{"formula": "NbGe2 on top of Si(110)", "xc": "DFT (r2SCAN)", "interfacial energy [J m-2]": 0.95}
{"formula": "IrTe2 on top of 4H-SiC(000-1)", "xc": "DFT (r2SCAN)", "interfacial energy [J m-2]": 1.00}
{"formula": "HfN on InAlP2(001)", "xc": "DFT (r2SCAN)", "interfacial energy [J m-2]": 0.91}
{"formula": "TiS on top of α-Ga2O3(0001)", "xc": "DFT (r2SCAN)", "interfacial energy [J m-2]": -1.70}
{"formula": "interphase boundary between Ag and W", "xc": "DFT (r2SCAN)", "interfacial energy [J m-2]": 2.114, "interfacial work of separation [J m-2]": 2.344}
{"formula": "ScPd2Ga on top of SiGe(110)", "xc": "DFT (r2SCAN)", "interfacial energy [J m-2]": 0.49}
{"formula": "ScPt on ZnO(0001)", "xc": "DFT (r2SCAN)", "interfacial energy [J m-2]": -2.86}
{"formula": "Er3Si5 on top of 4H-SiC(0001)", "xc": "DFT (r2SCAN)", "interfacial energy [J m-2]": 1.24}
{"formula": "NiSi2 on InAs(110)", "xc": "DFT (r2SCAN)", "interfacial energy [J m-2]": 1.02}
{"formula": "Rh3Se8 on top of 4H-SiC(000-1)", "xc": "DFT (r2SCAN)", "interfacial energy [J m-2]": 1.33}
{"formula": "Ti5Si3 on top of AlAs(001)", "xc": "DFT (r2SCAN)", "interfacial energy [J m-2]": 0.77}
{"formula": "ErPt3 on AlGaN2(0001)", "xc": "DFT (r2SCAN)", "interfacial energy [J m-2]": 1.25}
{"formula": "InP3 on top of 6H-SiC(0001)", "xc": "DFT (r2SCAN)", "interfacial energy [J m-2]": 1.68}
{"formula": "Ta3Au on N-terminated diamond(111)", "xc": "DFT (r2SCAN)", "interfacial energy [J m-2]": 5.04}
{"formula": "Zr3Au on AlGaN2(0001)", "xc": "DFT (r2SCAN)", "interfacial energy [J m-2]": -0.32}
{"formula": "NiSi2 on top of BP(001)", "xc": "DFT (r2SCAN)", "interfacial energy [J m-2]": 1.20}